{"formula": "BaSrPtBr", "sg": "P21/m", "case": "on the lattice of BaSrPtI", "xc": "MACE-MPA-0 (machine-learned potential)", "remark": "without LO-TO splitting", "top zone-centre optical mode [1/cm]": 110}
{"formula": "LaRh2Zn3 intermetallic", "sg": "P6/mmm", "xc": "r2SCAN meta-GGA", "density of states N(E) averaged over approximately E_F ± 0.4 eV [states/eV per atom]": 0.513}
{"formula": "KNaSe", "sg": "P4/nmm", "xc": "MACE-MPA-0 (machine-learned potential)", "bulk modulus B [GPa]": 20}
{"formula": "GaAs (gallium arsenide)", "sg": "P4_2/mnm", "case": "biaxially strained by +3.6% in the (001) plane", "xc": "AM05", "strain energy [meV per atom]": 22.34, "half-trace of the in-plane stress tensor (compression negative) [GPa]": 3.954}
{"formula": "Na2LiSe3 (sodium lithium selenide)", "sg": "Cm", "xc": "PBE0", "calculated band gap E_g [eV]": 2.64}
{"formula": "ordered BaHf0.5Zr0.5N2", "sg": "I-4", "xc": "DFT (PBEsol)", "mean atomic volume [Å3/atom]": 18.7}
{"formula": "chalcopyrite MgSiAs2", "sg": "I-42d", "case": "+5.4% shear strain between [001] and [100]", "xc": "DFT (PBEsol)", "remark": "doubtful", "static dielectric constant": 12.7}
{"formula": "Al2CO (aluminum monoxycarbide)", "sg": "P-4m2", "xc": "PET-OMat-S (machine-learned potential)", "minimum optical phonon frequency ω_min at the Γ point (imaginary modes negative) [1/cm]": 299.9, "isotropic average of the lattice thermal conductivity tensor at room temperature [W/(m K)]": 45.90, "κ_L (⊥ c, 300 K) [W/(m K)]": 51.83, "κ_L,c(300 K) [W/(m K)]": 34.05, "κ_l,avg (300 K, no isotope scattering) [W/(m K)]": 45.98}
{"formula": "As2 In7 P5", "sg": "R3m", "xc": "N12", "remark": "doubtful: the gap is so narrow that the bands may be inverted", "hole effective mass (harmonic mean over directions) [m0]": 0.079}
{"formula": "PtNiCu2", "sg": "P4/mmm", "xc": "r2SCAN meta-GGA", "density of states N(E) averaged over approximately E_F ± 0.4 eV [states/eV per atom]": 1.245}
{"formula": "CsErS2 (cesium erbium sulfide)", "sg": "R-3m", "xc": "PBEsol+U", "mean atomic volume [Å3/atom]": 27.6}
{"formula": "ZrRuNiIn intermetallic", "sg": "F-43m", "xc": "WC", "density of states N(E) averaged over approximately E_F ± 0.2 eV [states/eV per atom]": 0.747, "⟨v_F⟩ [10⁵ m/s]": 3.560}
{"formula": "chalcopyrite magnesium germanium arsenide", "case": "4.5 GPa", "xc": "MS-PBEl", "mean atomic volume [Å3/atom]": 23.5}
{"formula": "TiVAl2 intermetallic", "sg": "I4/mmm", "xc": "DFT (PBEsol)", "remark": "without LO-TO splitting", "top zone-centre optical mode [1/cm]": 340}
{"formula": "Al2AsSb", "sg": "P-4m2", "case": "+2.4% biaxial strain in the (001) plane, other dimensions held", "xc": "rSCAN", "strain energy [meV per atom]": 12.77, "half-trace of the in-plane stress tensor (compression negative) [GPa]": 3.148}
{"formula": "KSe4S4", "sg": "I-4", "xc": "r2SCAN+D4", "calculated band gap E_g [eV]": 0.00}